wurtzite ZnS in P63mc, (11-20) surface, 7.6 Å film / HSE06@PBE / EA 3.09 eV [measured: ZnS (cubic, F-43m): electron affinity = 3.9 eV (298 K)]